{"formula": "CuS2", "sg": "Pnnm, no. 58", "case": "structure optimized with r2SCAN, axes chosen so that b > a > c", "xc": "PBEsol + Boltzmann transport with a constant relaxation time", "remark": "the same calculation in r2SCAN missed its lab check on Hall coefficients for a constant mean free path", "weak-field ordinary Hall coefficient at 295 K with the magnetic field along the a axis [×10⁻¹⁰ m³/C]": 1.69, "ordinary low-field Hall coefficient R_H for B ∥ b at 295 K (negative for electrons) [×10⁻¹⁰ m³/C]": 2.02, "low-field ordinary R_H (295 K, H ∥ c) [×10⁻¹⁰ m³/C]": 2.91, "direction-averaged ordinary low-field Hall coefficient R_H at 295 K (negative for electrons) [×10⁻¹⁰ m³/C]": 2.21}
{"formula": "ZrIr", "sg": "Cmcm", "case": "r2SCAN structure, axes a < c < b", "xc": "r²SCAN + Boltzmann transport with a constant relaxation time", "remark": "this method missed its lab check on Hall coefficients for a constant mean free path; a component's sign depends on the scattering that is assumed; so anisotropic that a polycrystal's value can lie far from the mean", "weak-field ordinary Hall coefficient at 295 K with the magnetic field along the a axis [×10⁻¹⁰ m³/C]": 13.2, "ordinary low-field Hall coefficient R_H for B ∥ b at 295 K (negative for electrons) [×10⁻¹⁰ m³/C]": -0.576, "low-field ordinary R_H (295 K, H ∥ c) [×10⁻¹⁰ m³/C]": 2.58, "direction-averaged ordinary low-field Hall coefficient R_H at 295 K (negative for electrons) [×10⁻¹⁰ m³/C]": 5.06}
{"formula": "Os3MgB4", "sg": "Cmcm, no. 63", "case": "r2SCAN-relaxed structure, a < c < b", "xc": "r²SCAN + Boltzmann transport with a constant relaxation time", "remark": "this method missed its lab check on Hall coefficients for a constant mean free path; so anisotropic that a polycrystal's value can lie far from the mean", "weak-field ordinary Hall coefficient at 295 K with the magnetic field along the a axis [×10⁻¹⁰ m³/C]": -3.23, "ordinary low-field Hall coefficient R_H for B ∥ b at 295 K (negative for electrons) [×10⁻¹⁰ m³/C]": 1.89, "low-field ordinary R_H (295 K, H ∥ c) [×10⁻¹⁰ m³/C]": -3.22, "direction-averaged ordinary low-field Hall coefficient R_H at 295 K (negative for electrons) [×10⁻¹⁰ m³/C]": -1.52}
{"formula": "Mg2Ni3P", "sg": "R-3m", "case": "r2SCAN structure", "xc": "LAK + Boltzmann transport with a constant mean free path", "remark": "the same calculation in r2SCAN missed its lab check; so anisotropic that a polycrystal's value can lie far from the mean", "weak-field ordinary Hall coefficient at 295 K with the magnetic field along the a axis [×10⁻¹⁰ m³/C]": -2.70, "low-field ordinary R_H (295 K, H ∥ c) [×10⁻¹⁰ m³/C]": -5.39, "direction-averaged ordinary low-field Hall coefficient R_H at 295 K (negative for electrons) [×10⁻¹⁰ m³/C]": -3.60}
{"formula": "ScCoB4", "sg": "Pbam", "case": "r2SCAN structure, axes c < a < b", "xc": "HSE06 + Boltzmann transport with a constant relaxation time", "remark": "the same calculation in r2SCAN missed its lab check on Hall coefficients for a constant mean free path; the mean Hall coefficient's sign depends on the scattering that is assumed", "weak-field ordinary Hall coefficient at 295 K with the magnetic field along the a axis [×10⁻¹⁰ m³/C]": 1.99, "ordinary low-field Hall coefficient R_H for B ∥ b at 295 K (negative for electrons) [×10⁻¹⁰ m³/C]": 4.66, "low-field ordinary R_H (295 K, H ∥ c) [×10⁻¹⁰ m³/C]": -2.77, "direction-averaged ordinary low-field Hall coefficient R_H at 295 K (negative for electrons) [×10⁻¹⁰ m³/C]": 1.29}
{"formula": "La2InSi2", "sg": "Pbam", "case": "r2SCAN structure, axes c < a < b", "xc": "r²SCAN + Boltzmann transport with a constant mean free path", "remark": "this method missed its lab check; a component's sign depends on the scattering that is assumed; so anisotropic that a polycrystal's value can lie far from the mean", "weak-field ordinary Hall coefficient at 295 K with the magnetic field along the a axis [×10⁻¹⁰ m³/C]": 2.81, "ordinary low-field Hall coefficient R_H for B ∥ b at 295 K (negative for electrons) [×10⁻¹⁰ m³/C]": 3.40, "low-field ordinary R_H (295 K, H ∥ c) [×10⁻¹⁰ m³/C]": 30.1, "direction-averaged ordinary low-field Hall coefficient R_H at 295 K (negative for electrons) [×10⁻¹⁰ m³/C]": 12.1}
{"formula": "Sn7La3", "sg": "Cmmm, no. 65", "case": "r2SCAN-relaxed structure, a < c < b", "xc": "LAK + Boltzmann transport with a constant relaxation time", "remark": "the same calculation in r2SCAN missed its lab check on Hall coefficients for a constant mean free path", "weak-field ordinary Hall coefficient at 295 K with the magnetic field along the a axis [×10⁻¹⁰ m³/C]": 2.11, "ordinary low-field Hall coefficient R_H for B ∥ b at 295 K (negative for electrons) [×10⁻¹⁰ m³/C]": -4.98, "low-field ordinary R_H (295 K, H ∥ c) [×10⁻¹⁰ m³/C]": 10.2, "direction-averaged ordinary low-field Hall coefficient R_H at 295 K (negative for electrons) [×10⁻¹⁰ m³/C]": 2.46}
{"formula": "Li3Pd", "sg": "Fm-3m", "xc": "PBEsol + Boltzmann transport with electron-phonon scattering", "remark": "the same calculation in r2SCAN missed its lab check on Hall coefficients for a constant mean free path", "normal Hall coefficient at 295 K (low field, negative for n-type conduction) [×10⁻¹⁰ m³/C]": 0.827, "lattice-scattering-limited Hall mobility at 295 K [cm²/Vs]": 8.3}
{"formula": "InSr", "sg": "Fdd2, no. 43", "case": "structure optimized with r2SCAN, axes chosen so that b > a > c", "xc": "r²SCAN + SOC + Boltzmann transport with a constant mean free path", "remark": "the same calculation in r2SCAN missed its lab check; its Fermi surface is small, so slight doping could change this greatly; so anisotropic that a polycrystal's value can lie far from the mean", "weak-field ordinary Hall coefficient at 295 K with the magnetic field along the a axis [×10⁻¹⁰ m³/C]": -32.0, "ordinary low-field Hall coefficient R_H for B ∥ b at 295 K (negative for electrons) [×10⁻¹⁰ m³/C]": 69.7, "low-field ordinary R_H (295 K, H ∥ c) [×10⁻¹⁰ m³/C]": -84.0, "direction-averaged ordinary low-field Hall coefficient R_H at 295 K (negative for electrons) [×10⁻¹⁰ m³/C]": -15.5}
{"formula": "Cu4Zr3Si4", "sg": "Immm, no. 71", "case": "crystal structure from r²SCAN, cell edges a, b, c in order of increasing length", "xc": "r²SCAN + Boltzmann transport with a constant relaxation time", "remark": "this method missed its lab check on Hall coefficients for a constant mean free path", "weak-field ordinary Hall coefficient at 295 K with the magnetic field along the a axis [×10⁻¹⁰ m³/C]": -0.492, "ordinary low-field Hall coefficient R_H for B ∥ b at 295 K (negative for electrons) [×10⁻¹⁰ m³/C]": 4.07, "low-field ordinary R_H (295 K, H ∥ c) [×10⁻¹⁰ m³/C]": 7.84, "direction-averaged ordinary low-field Hall coefficient R_H at 295 K (negative for electrons) [×10⁻¹⁰ m³/C]": 3.81}
{"formula": "Pd15P2", "sg": "R-3", "case": "r2SCAN structure", "xc": "r²SCAN + SOC + Boltzmann transport with a constant relaxation time", "remark": "the same calculation in r2SCAN missed its lab check on Hall coefficients for a constant mean free path; the mean Hall coefficient's sign depends on the scattering that is assumed", "weak-field ordinary Hall coefficient at 295 K with the magnetic field along the a axis [×10⁻¹⁰ m³/C]": -6.39, "low-field ordinary R_H (295 K, H ∥ c) [×10⁻¹⁰ m³/C]": -5.33, "direction-averaged ordinary low-field Hall coefficient R_H at 295 K (negative for electrons) [×10⁻¹⁰ m³/C]": -6.04}
{"formula": "PtSrGe", "sg": "P213, no. 198", "case": "structure optimized with r2SCAN", "xc": "r²SCAN + Boltzmann transport with a constant mean free path", "remark": "this method missed its lab check", "normal Hall coefficient at 295 K (low field, negative for n-type conduction) [×10⁻¹⁰ m³/C]": 11.2}
{"formula": "AuLaSb2", "sg": "P4/nmm, no. 129", "case": "structure optimized with r2SCAN", "xc": "PBEsol + Boltzmann transport with a constant relaxation time", "remark": "the same calculation in r2SCAN missed its lab check on Hall coefficients for a constant mean free path; without dispersion, so weakly bound layers or chains may lie too far apart; the mean Hall coefficient's sign depends on the scattering that is assumed; so anisotropic that a polycrystal's value can lie far from the mean", "weak-field ordinary Hall coefficient at 295 K with the magnetic field along the a axis [×10⁻¹⁰ m³/C]": -11.2, "low-field ordinary R_H (295 K, H ∥ c) [×10⁻¹⁰ m³/C]": 0.506, "direction-averaged ordinary low-field Hall coefficient R_H at 295 K (negative for electrons) [×10⁻¹⁰ m³/C]": -7.27}
{"formula": "Mg2Ir5GaB2", "sg": "P4/mbm", "case": "r2SCAN structure", "xc": "r²SCAN + Boltzmann transport with a constant relaxation time", "remark": "this method missed its lab check on Hall coefficients for a constant mean free path", "weak-field ordinary Hall coefficient at 295 K with the magnetic field along the a axis [×10⁻¹⁰ m³/C]": 2.68, "low-field ordinary R_H (295 K, H ∥ c) [×10⁻¹⁰ m³/C]": 3.93, "direction-averaged ordinary low-field Hall coefficient R_H at 295 K (negative for electrons) [×10⁻¹⁰ m³/C]": 3.10}
{"formula": "RhYB4", "sg": "Pbam, no. 55", "case": "structure optimized with r2SCAN, axes chosen so that b > a > c", "xc": "HSE06 + Boltzmann transport with a constant relaxation time", "remark": "the same calculation in r2SCAN missed its lab check on Hall coefficients for a constant mean free path; the mean Hall coefficient's sign depends on the scattering that is assumed", "weak-field ordinary Hall coefficient at 295 K with the magnetic field along the a axis [×10⁻¹⁰ m³/C]": 3.20, "ordinary low-field Hall coefficient R_H for B ∥ b at 295 K (negative for electrons) [×10⁻¹⁰ m³/C]": 8.29, "low-field ordinary R_H (295 K, H ∥ c) [×10⁻¹⁰ m³/C]": -4.20, "direction-averaged ordinary low-field Hall coefficient R_H at 295 K (negative for electrons) [×10⁻¹⁰ m³/C]": 2.43}
{"formula": "Ta3S2", "sg": "Aem2, no. 39", "case": "structure optimized with r2SCAN, axes chosen so that b > a > c", "xc": "HSE06 + Boltzmann transport with a constant mean free path", "remark": "the same calculation in r2SCAN missed its lab check; its Fermi surface is small, so slight doping could change this greatly; it may really have a gap in this method; so anisotropic that a polycrystal's value can lie far from the mean", "weak-field ordinary Hall coefficient at 295 K with the magnetic field along the a axis [×10⁻¹⁰ m³/C]": 725, "ordinary low-field Hall coefficient R_H for B ∥ b at 295 K (negative for electrons) [×10⁻¹⁰ m³/C]": 72.7, "low-field ordinary R_H (295 K, H ∥ c) [×10⁻¹⁰ m³/C]": -323, "direction-averaged ordinary low-field Hall coefficient R_H at 295 K (negative for electrons) [×10⁻¹⁰ m³/C]": 158}
{"formula": "BaAlGeF", "sg": "P4/nmm", "case": "r2SCAN structure", "xc": "r²SCAN + SOC + Boltzmann transport with a constant mean free path", "remark": "the same calculation in r2SCAN missed its lab check; the mean Hall coefficient's sign depends on the scattering that is assumed; may not be converged; so anisotropic that a polycrystal's value can lie far from the mean; numerically unsure, as it hardly conducts in one direction", "weak-field ordinary Hall coefficient at 295 K with the magnetic field along the a axis [×10⁻¹⁰ m³/C]": 36.9, "low-field ordinary R_H (295 K, H ∥ c) [×10⁻¹⁰ m³/C]": 3.44, "direction-averaged ordinary low-field Hall coefficient R_H at 295 K (negative for electrons) [×10⁻¹⁰ m³/C]": 25.7}
{"formula": "Pd4S", "sg": "P-421c, no. 114", "case": "structure optimized with r2SCAN", "xc": "PBEsol + Boltzmann transport with a constant relaxation time", "remark": "the same calculation in r2SCAN missed its lab check on Hall coefficients for a constant mean free path; the mean Hall coefficient's sign depends on the scattering that is assumed", "weak-field ordinary Hall coefficient at 295 K with the magnetic field along the a axis [×10⁻¹⁰ m³/C]": 2.14, "low-field ordinary R_H (295 K, H ∥ c) [×10⁻¹⁰ m³/C]": -4.74, "direction-averaged ordinary low-field Hall coefficient R_H at 295 K (negative for electrons) [×10⁻¹⁰ m³/C]": -0.150}
{"formula": "Rh3CaB2", "sg": "P6/mmm, no. 191", "case": "structure optimized with r2SCAN", "xc": "r²SCAN + Boltzmann transport with a constant mean free path", "remark": "this method missed its lab check; a component's sign depends on the scattering that is assumed; the bands' parts of the mean Hall coefficient nearly cancel, so unequal scattering could change even its sign", "weak-field ordinary Hall coefficient at 295 K with the magnetic field along the a axis [×10⁻¹⁰ m³/C]": -0.654, "low-field ordinary R_H (295 K, H ∥ c) [×10⁻¹⁰ m³/C]": 1.94, "direction-averaged ordinary low-field Hall coefficient R_H at 295 K (negative for electrons) [×10⁻¹⁰ m³/C]": 0.211}
{"formula": "Ru3La2Ge5", "sg": "Ibam, no. 72", "case": "structure optimized with r2SCAN, axes chosen so that b > a > c", "xc": "PBEsol + Boltzmann transport with a constant mean free path", "remark": "the same calculation in r2SCAN missed its lab check; so anisotropic that a polycrystal's value can lie far from the mean", "weak-field ordinary Hall coefficient at 295 K with the magnetic field along the a axis [×10⁻¹⁰ m³/C]": 3.76, "ordinary low-field Hall coefficient R_H for B ∥ b at 295 K (negative for electrons) [×10⁻¹⁰ m³/C]": 53.0, "low-field ordinary R_H (295 K, H ∥ c) [×10⁻¹⁰ m³/C]": -0.638, "direction-averaged ordinary low-field Hall coefficient R_H at 295 K (negative for electrons) [×10⁻¹⁰ m³/C]": 18.7}
{"formula": "HfSb", "sg": "P213", "case": "r2SCAN structure", "xc": "LAK + Boltzmann transport with a constant relaxation time", "remark": "the same calculation in r2SCAN missed its lab check on Hall coefficients for a constant mean free path; the mean Hall coefficient's sign depends on the scattering that is assumed", "normal Hall coefficient at 295 K (low field, negative for n-type conduction) [×10⁻¹⁰ m³/C]": -0.584}
{"formula": "ZnBaGe", "sg": "P63/mmc, no. 194", "case": "structure optimized with r2SCAN", "xc": "HSE06 + Boltzmann transport with a constant mean free path", "remark": "the same calculation in r2SCAN missed its lab check; the mean Hall coefficient's sign depends on the scattering that is assumed; so anisotropic that a polycrystal's value can lie far from the mean", "weak-field ordinary Hall coefficient at 295 K with the magnetic field along the a axis [×10⁻¹⁰ m³/C]": -42.9, "low-field ordinary R_H (295 K, H ∥ c) [×10⁻¹⁰ m³/C]": 17.4, "direction-averaged ordinary low-field Hall coefficient R_H at 295 K (negative for electrons) [×10⁻¹⁰ m³/C]": -22.8}
{"formula": "RhSn", "sg": "P213", "case": "r2SCAN structure", "xc": "HSE06 + Boltzmann transport with a constant relaxation time", "remark": "the same calculation in r2SCAN missed its lab check on Hall coefficients for a constant mean free path; the mean Hall coefficient's sign depends on the scattering that is assumed", "normal Hall coefficient at 295 K (low field, negative for n-type conduction) [×10⁻¹⁰ m³/C]": 11.9}
{"formula": "Ni12Y2As7", "sg": "P-6, no. 174", "case": "structure optimized with r2SCAN", "xc": "r²SCAN + Boltzmann transport with a constant mean free path", "remark": "this method missed its lab check; so anisotropic that a polycrystal's value can lie far from the mean", "weak-field ordinary Hall coefficient at 295 K with the magnetic field along the a axis [×10⁻¹⁰ m³/C]": 5.76, "low-field ordinary R_H (295 K, H ∥ c) [×10⁻¹⁰ m³/C]": 10.8, "direction-averaged ordinary low-field Hall coefficient R_H at 295 K (negative for electrons) [×10⁻¹⁰ m³/C]": 7.43}